Computed values

BLYP predicts that the (11-20) surface of ZrCrAlC in P-6m2 (6.1 Å film) has a work function of 2.47 eV. r2SCAN meta-GGA gives the (10-10) surface of Au3Cu2Zn3 in P-62m (18.1 Å film) (remark: doubtful: the k-mesh, or the interpolation on it, may be too coarse) a work function of 4.49 eV. GGA-PBEsol predicts that a MnFe4PtNi2(010) slab in Cm, no. 8 (thickness t = 6.8 Å) has a work function of 4.31 eV. DFT-LDA predicts that a slab cut parallel to the (100) plane of ordered Hf0.5Zr0.5TaSi (slab thickness of about 8 Å) has a work function of 4.38 eV. HSE06 hybrid DFT predicts that the (110) surface of Cu3BiSe4 in Pmn21 (10.4 Å film) has a work function of 5.32 eV. r2SCAN+SOC predicts that a Zr2NbBi(110) slab in P4/mmm, no. 123 (thickness t = 10.4 Å) has a work function of 4.07 eV. r2SCAN meta-GGA gives an YPt2Ge(110) slab in Pnma, no. 62 (thickness t = 7.6 Å) a work function of 4.23 eV. MS-PBEl gives the (11-20) surface of YbAl2Si2 in P-3m1 (12.4 Å film) a work function of 3.77 eV. r2SCAN meta-GGA gives a FePt4Ni4(100) slab in I4/mmm, no. 139 (thickness t = 7.8 Å) a work function of 4.71 eV. optPBE-vdW predicts that a slab cut parallel to the (10-10) plane of Pd2Te3 (around 11 angstroms thick, outermost tellurium swapped out for selenium) has a work function of 5.31 eV. r2SCAN+SOC predicts that an Ir2ZnGa(110) slab in P4/mmm, no. 123 (thickness t = 12.7 Å) has a work function of 5.03 eV. GGA-PBEsol predicts that a CmAs(001) slab in Fm-3m, no. 225 (thickness t = 8.7 Å) has a work function of 3.77 eV. r2SCAN+SOC predicts that a NbPtSi(010) slab in Pnma, no. 62 (thickness t = 7.6 Å) has a work function of 4.61 eV. GGA-PBEsol gives a PtCu2(001) slab in I4_1/amd, no. 141 (thickness t = 5.6 Å) a work function of 5.42 eV. GGA-PBEsol predicts that a Gd2AgZn(110) slab in P4/mmm, no. 123 (thickness t = 10.1 Å) has a work function of 3.23 eV. vdW-DF-C09 predicts that a CaLaCo4P4(101) slab in P4/mmm, no. 123 (thickness t = 14.2 Å) has a work function of 4.38 eV. DFT-LDA gives a Ca4In2O(001) slab in I4_1/amd, no. 141 (thickness t = 20.5 Å) a work function of 3.43 eV. GGA-PBEsol gives the (10-10) surface of Ca2MgRh3 in P63/mmc (14.2 Å film) a work function of 3.06 eV. GGA-PBEsol predicts that an Al(10-10) slab in R-3m, no. 166 (thickness t = 10.7 Å) has a work function of 4.21 eV. In experiments on Al (Fm-3m), the work function is 4.1 eV (gate electrode metal). HSE06 hybrid DFT gives a Ti2MoAu(110) slab in P4/mmm, no. 123 (thickness t = 6.8 Å) a work function of 4.29 eV. r2SCAN meta-GGA predicts that the (101) surface of CaCo2Sb2 in I4/mmm (11.8 Å film) has a work function of 4.82 eV. HISS predicts that a slab cut parallel to the (001) plane of YPt4Ge (around 14 Å in thickness, indices relative to the ordered structure's axes, outermost Y exchanged for Sc) has a work function of 4.39 eV. DFT-LDA predicts that an atomically thin sheet of ZrSe5 in Cmcm, no. 63 (1L) (remark: doubtful) has a work function of 5.20 eV. r2SCAN+D3(BJ) predicts that a Mg5Sb(100) slab in Cmmm, no. 65 (thickness t = 8.9 Å) has a work function of 3.79 eV.